Computed values

Within vdW-DF-cx, monoclinic HgPb2ICl3 [Cm, #8] (remark: doubtful: it includes the strain energy of another functional's geometry) is found to have a formation energy referenced to the C2/m phases of HgPb2Cl4 and HgPb2I4 of -2.340 meV/atom.